Computed values

formula, symmetry, functional, calculated VBM–CBM gap [eV]
cesium sodium copper chloride (Cs3NaCu2Cl6), #164, HSE06, 3.65
Heusler HfRu2Sn, #225, HSE06, 0.35
Ce3O4Te, P4/mmm, HSE06, 0.36
yttrium zinc palladium oxide (Y2ZnPdO6), #14, HSE06, 3.10
Cu2Mg2(PO4)2(OH)2·5H2O, C2/c, r²SCAN+rVV10, 1.72
potassium cerium protactinium sulfide (K3Ce3PaS8), #166, HSE06, 1.75
Mo3S6Se2W, #187, HSE06, 1.17
cesium silver zinc chloride (CsAgZnCl4), #11, HSE06, 4.55